| Formula | Space group | Functional | Remark | ΔEf [eV per atom] |
|---|---|---|---|---|
| CaMg5La4 | P4/mmm, no. 123 | r2SCAN+D3(BJ) | - | -0.11 |
| BaAu3Si | R3m, no. 160 | r2SCAN+SOC | doubtful: it includes the strain energy of another functional's geometry | -0.61 |